Simulation summary

the gas-phase dissociative ionization e⁻ + SiH2(SMe2) → SiH(SMe2) + H⁺ + 2 e⁻ was studied in B2GP-PLYP-D3(BJ)//ωB97X-D3(BJ) (remark: not checked against measurements), where its thermochemical threshold at 0 K equals 16.74 eV. Tetrakis(dimethylamido)hafnium adsorbed on a full inhibitor layer of trimethoxy(propyl)silane (bound by Si(nPr)(OMe)3 + H* → SiC5H13O2* + CH4O; 1.6 per nm²) on amorphous Ta₂O₅ with 4.7 OH/nm² (supercell area of 1.27 nm²) was studied in transition-state theory on optB88-vdW//r²SCAN+rVV10 (remark: not checked against measurements; one patch of a glass that a learned potential made; the slab has a lower form; with estimated vibrations), where its E_a(molecular desorption, 250 °C) in the Arrhenius rate law equals 1.08 eV, its decadic logarithm of the molecular desorption rate constant in s⁻¹ at 150 °C equals 6.2, its decadic logarithm of the molecular desorption rate constant in s⁻¹ at 250 °C equals 8.7 and its decadic logarithm of the molecular desorption rate constant in s⁻¹ at 350 °C equals 10.4. a missing nitrogen atom near the interface of Al₀.₂₅Ga₀.₇₅N coherently grown on GaN(0001) (6.1 Å deep in Al₀.₂₅Ga₀.₇₅N, from interface 1 (Ga-polar (0001) GaN against Al₀.₂₅Ga₀.₇₅N), coordinated by 1 Al and 3 Ga) was studied in TASK (remark: one site in one model; shallow levels aren't counted), where its stable charge state at the VBM of GaN equals 1 e and its stable charge state at the CBM of GaN equals -1 e. One HF molecule in SiO₂ (amorphous, Si:OH = 6:1, model formula Si₃₆O₇₅H₆) (TS geometry at one supercell's bottleneck, ringed by 11 Si and 11 O atoms and centred 1.67 Å from the nearest atom of the empty host, with a closest H–O contact of 1.47 Å) was studied in r²SCAN+rVV10 (remark: the glass is a bond-switching model), where its net charge of the molecule from Bader analysis equals -0.05 e, its bond length of the molecule equals 0.998 angstrom, its maximum host-atom displacement equals 0.77 angstrom and its ΔE_strain of the amorphous host equals 0.65 eV. Within DFT-r2SCAN, Heusler CuAuZn₂ (Fm-3m) (remark: the lattice has imaginary phonons at 295 K in one or more functionals) is found to have a cell length a of 6.093 angstrom. As measured, CuAuZn2 (Fm-3m) has a = 6.11 Å (β″, Heusler (Cu2MnAl type)). gaseous MoO2Cl(OtBu)⁺ (doublet, cation of: (tert-butoxo)chlorodioxomolybdenum) was studied in ωB97X-D3(BJ), where its shortest center-to-ligand Mo-O distance equals 1.651 angstrom, its center-to-ligand d_max(Mo–O) equals 1.969 angstrom, its d(Mo–Cl) equals 2.215 angstrom, its minimum Cl-Mo-O angle equals 112 °, its largest ∠Cl–Mo–O equals 113 ° and its smallest O–Mo–O bond angle equals 106 °. Within CCSD(T)//ωB97X-D3(BJ), the WClBr₂ + Cl⁺ + 2e⁻ channel in the electron ionization of gas-phase WCl₂Br₂ (remark: not checked against measurements) is found to have a thermochemical threshold at 0 K of 16.68 eV. One NH3 molecule in amorphous SiO2 of ordinary density, built by bond switching (at one cell's bottleneck, in a ring of 7 Si and 7 O atoms, centred 1.94 Å from the nearest atom of the undisturbed glass, closest contact H to O 1.79 Å) was studied in r²SCAN+rVV10 (remark: not checked against measurements; the glass is a bond-switching model), where its permeation barrier (highest point on the lowest-barrier path through the glass, relative to the free gas) equals 0.27 eV, its E_TS − E_min for diffusion (TS: highest point of the easiest path through the glass, min: lowest-energy site) equals 1.09 eV and its change in the permeation barrier due to zero-point motion equals 0.17 eV. Within optB88-vdW//rev-vdW-DF2, *SiH₃I → *SiH₂I + *H on t-WSi₂(112) (tetragonal phase, Si-terminated) (remark: not checked against measurements) is found to have a reaction energy for separately adsorbed reactants and products of -1.16 eV. Within DFT-r2SCAN, w-ZnO with 4.17% Sc and 2.08% compensating vacancies on the cation sublattice (stress-free, one Zn₄₅Sc₂O₄₈ SQS, homogeneous ferroelectric reversal along the path through the layered-hexagonal nonpolar reference) (remark: the same calculation in r2SCAN+rVV10 missed its lab check; real films switch at far lower fields) is found to have a forward intrinsic coercive field (maximum-slope estimate from the switching path) of 13.7 MV/cm and an intrinsic coercive field from the maximum slope of the switching path, backward of 14.9 MV/cm. Ti on In's site next to a vacancy of In in bixbyite In2O3 (Ia-3) (charge -1, spin 1/2, on the In site with 6 O at a mean 2.18 Å and the In site with 6 O at a mean 2.19 Å, about C1 symmetry, nucleus: In with 6 O at 2.16 to 2.20 Å, 2.2 Å from the atom with the most spin) was studied in DFT-HSE06 (remark: this charge is never the stable one; the isotropic part lacks core polarization), where its ¹¹⁵In hyperfine A-tensor eigenvalue with the smallest absolute value equals -159 MHz, its intermediate-magnitude principal value of the ¹¹⁵In hyperfine tensor equals -160 MHz and its A(¹¹⁵In) principal value (largest in magnitude) equals -162 MHz. ZrO₂:Gd (6.25 cat%) in the monoclinic P21/c phase with compensating V_O on 1.56% of sites (in-plane cell vectors of the polar phase's (001) plane scaled by +1% biaxial strain, own orientation of lowest energy, one special quasi-random Zr₃₀Gd₂O₆₃ cell) was studied in r²SCAN+rVV10, where its volume per cation equals 35.72 Å3 and its mean in-plane stress (tensile positive) equals 2.5 GPa. AlH3(N(CH3)3) adsorbed on Al-terminated RuAl(100) precovered with 14.9 Al per nm² (A = 1.07 nm²) was studied in rev-vdW-DF2 (remark: a bond is so stretched that an adsorbate may be little more than its pieces; an adsorbed state may be short-lived; the layer is metastable), where its shortest bond from adsorbate Al to surface Al equals 2.66 angstrom, its d(H_ads–Al_surf), shortest equals 1.62 angstrom, its d(Al–N) in the adsorbate equals 2.13 angstrom, its d(C–N) in the adsorbate equals 1.48 angstrom and its d(Al–H) in the adsorbate equals 1.61 angstrom. the gas-phase reaction Mo(NEt2)6 + NH3 → Mo(NH2)(NEt2)5 + HNEt2 was studied in transition-state theory on PBE0-D3(BJ) (remark: not checked against measurements; a species has a lower, rearranged form; the barrier from the reactants' complex may be much higher), where its log10 k_eff (s⁻¹) per molecule at 100 Pa co-reactant pressure and 200 °C equals -31.6, its log10 k_eff (s⁻¹) per molecule at 100 Pa co-reactant pressure and 300 °C equals -25.8 and its log10 k_eff (s⁻¹) per molecule at 100 Pa co-reactant pressure and 400 °C equals -21.7. Within LAK on r²SCAN geometries, 3C-SiC (F-43m) with As on 3.12% of the Si sites (1.5×10²¹ cm⁻³) (periodic array of neutral dopants, at the undoped r2SCAN lattice, no spin-orbit coupling) (remark: the same calculation in HSE06 missed its lab check) is found to have a m*_e,opt of the undoped host in the RBA at matched carrier density of 0.379 m₀ and an unscreened free-carrier plasma energy from rigid filling of the undoped host's conduction bands to the same electron concentration of 2.34 eV. the gas-phase dissociation AsH(NMe2)⁻ → As(NMe2)⁻ + H was studied in ωB97M-V//ωB97X-D3(BJ) (remark: not checked against measurements), where its D(0 K) equals 3.00 eV. Within HSE06 on r²SCAN geometries, an O atom (bonded to 3 In and 1 Zn at 1.95 to 2.47 Å) in amorphous multicomponent oxide with In, Ga and Zn cations in a mole ratio of 3:1:1 (sample 1, generated by quenching, no defect introduced) (remark: such values missed their lab check; a learned potential made the glass) is found to have a ¹⁷O QCC (C_Q) of 2.45 MHz. One NO molecule in amorphous SiOCN with 11% H (modelled as Si40O40N18C10H14) (at one cell's bottleneck, in a ring of 9 Si, 2 C, 4 N and 3 O atoms, centred 1.96 Å from the nearest atom of the undisturbed glass, closest contact N to H 2.33 Å, at the transition state) was studied in r²SCAN+rVV10 (remark: the glass is a bond-switching model; the search can miss sites where the gas takes an electron or reacts), where its highest harmonic frequency of the guest (host atoms fixed) equals 1920 cm-1, its harmonic vibrational frequency of the guest's 2nd highest mode with the glass atoms frozen equals 280 cm-1, its guest harm. vib. freq. (3rd highest, glass fixed) equals 240 cm-1, its 4th highest harmonic frequency from the guest-only partial Hessian equals 220 cm-1 and its 5th highest harmonic frequency from the guest-only partial Hessian equals 130 cm-1. a perfect crystal of fcc Cu (tension normal to (111) at 0 K, lateral lattice fixed, no shear, smallest cell so no slip is possible, tensile stress positive) was studied in DFT-r2SCAN, where its normal stress at 30% strain equals 22.5 GPa. The reaction [C5H9O2]* + Mo(CO)6 → [C5H9O2]Mo(CO)5* + CO at a full inhibitor layer of pivalic acid (bound by tBuCOOH + NH2* → C5H9O2* + NH3; 3.4 per nm²), less one molecule per cell, on a-Si₃N₄ surface bearing 4.3 NH₂ groups and 4.3 NH groups per nm² (supercell area of 1.16 nm²) was studied in rev-vdW-DF2//r²SCAN+rVV10 (remark: not checked against measurements; its edge-sharing tetrahedra may be unusually reactive; one patch of a glass that a learned potential made; the slab has a lower form), where its transition-state energy referenced to the reactants at infinite separation equals 0.96 eV, its barrier height measured from the adsorbed state equals 1.47 eV, its reaction energy before product desorption, relative to the separated reactants equals 0.55 eV and its reaction energy from the separated reactants to the separated products equals 0.56 eV. Within LC-ωPBE-D3(BJ)/SMD//B3LYP-D4, the aqueous cleavage of the Si-N bond of Si(OH)3-NH2 (a cluster model of silicon nitride) by NH2OH (by its O) (3 further explicit waters, etchant at 1 mol/L, associative path) (remark: this method missed its lab check; the change with temperature is unreliable; ωB97M-V's Si-N barriers are far below those from measured etch rates) is found to have a log10 of the pseudo-first-order Eyring rate constant per bond in s⁻¹ at 80 °C and 1 mol/L etchant of 3.6. O₂ on the bare palladium (111) surface (molecular adsorption, coverage 0.95 nm⁻²) was studied in rev-vdW-DF2, where its length of the shortest adsorbate-to-surface O-Pd bond equals 2.01 angstrom. the surface reaction H₂O* + I* → HI* + OH* on the Si-terminated TaSi₂(10-12) surface was studied in harmonic transition-state theory on RPBE//rev-vdW-DF2, where its base-10 logarithm of the per-site reverse rate constant in s⁻¹ at 300 °C and unit coverages equals 8.6. Within r²SCAN+rVV10 with PBEsol's Born charges and ε∞, a rutile cell of 16 TiO₂ formula units with 2 Ti replaced with Al and 1 O atom removed (lowest arrangement found, (001) film at 0% biaxial strain, space group Fmm2, the ideal rutile cell's axes a ≤ b, single domain at 0 K and fixed strain) (remark: this method missed its lab check; functionals disagree on whether it's polar; the cell is polar, so this may be a frozen ferroelectric's response; undoped rutile TiO2 comes out much too soft) is found to have an out-of-plane dielectric constant between fields of ±1 MV/cm of 218, an out-of-plane polarization change ΔP_⊥ under an applied field of 1 MV/cm of 19.20 μC/cm2 and an energy stored per unit volume at a through-thickness field of 1 MV/cm of 6.53 J/cm³. The band of the scissor of SiH2 bonded to Cl and Ge (one mode per cell) at the reacting site before the step SiH2Cl* → SiH* + HCl(g) (at two bonded surface atoms (Ge-SiH2Cl and Ge-H)) on otherwise H-covered Si(110) (1.3 nm² cell) was studied in r²SCAN+rVV10 (remark: not checked against measurements; this method's intensities are noisy on Si and Ge, and weak ones by twofold or more), where its I_IR per cell (E ⊥ surface) equals 5.2 km/mol. Within r²SCAN with HSE06 band edges, a S-on-F substitution (S(F)) in rutile magnesium fluoride (P4₂/mnm) (growth conditions chosen to minimise the dopant's formation energy, chemical potentials of 0 eV (S) and -4.09 eV (F) referenced to the elements) (remark: not checked against measurements) is found to have a defect formation energy at the valence band maximum (q = +1) of 0.40 eV, a defect formation energy at the valence band maximum (q = 0) of 3.23 eV, a defect formation energy at the valence band maximum (q = -1) of 8.94 eV and an energy of defect formation with the Fermi level at the gap centre of 3.23 eV. oxygen vacancy near the interface of silicon (110) with SiO₂ (distance to interface 1 = 3.5 Å, in a-SiO₂, Si coordination number 2) was studied in DFT-HSE06 (remark: one site in one model; not converged with the cell's size; this method missed its lab check), where its Hubbard U of the defect level, U_eff, with q = +1 as the middle charge state equals -1.13 eV. the gas-phase reaction WF5(OtBu) → WF5 + OtBu was studied in ωB97M(2)//PBE0-D3(BJ) (remark: not checked against measurements), where its bond dissociation energy at 298 K (as an enthalpy) equals 405.9 kJ mol⁻¹. An O atom (neighbours Ga at 1.83 Å (which has 4 O), Ga at 1.87 Å (4 O), In at 2.09 Å (5 O)) in amorphous oxide of In and Ga in the atomic ratio 1:1 (sample 3, generated by quenching, no defect introduced) was studied in LAK ΔSCF on r²SCAN geometries (remark: not checked against measurements; a learned potential made the glass), where its ΔBE(O 1s) relative to the O mean in the defect-free film equals 0.42 eV. SiI₄ on Si-terminated C54-TiSi₂(111) was studied in detailed balance with unit sticking on rev-vdW-DF2 (remark: this method missed its lab check on binding energies), where its log10 k_des (s⁻¹) at 200 °C equals 9.2, its log10 k_des (s⁻¹) at 300 °C equals 10.4 and its log10 k_des (s⁻¹) at 400 °C equals 11.3. The ligand transfer F* + SiHCl(CH3)2 → Cl* + SiHF(CH3)2, which hands Cl to the added Zr atom (originally bonded to 6 F) on β-ZrF4(100) with one added ZrF4 unit (1.54 nm² cell) was studied in r²SCAN+rVV10, where its zero-point vibrational energy correction to the barrier from the adsorbed state equals 0.00 eV, its zero-point energy correction to the transition-state energy, relative to the separated reactants equals 0.04 eV, its zero-point energy change upon adsorption prior to reaction equals 0.04 eV and its ΔZPE of reaction (separated reactants → separated products) equals 0.00 eV. a free-standing (100) slab of polar orthorhombic (Pca21) Hf₀.₅Zr₀.₅O₂ with 3 cation layers (polar axis along c, alternating Hf and Zr planes, clean surfaces labeled by the as-cut polarization) was studied in r²SCAN+rVV10 (remark: not checked against measurements), where its polymorph energy of the bulk from which the slab was cut, measured from the monoclinic (P21/c) bulk equals 38.7 meV per cation.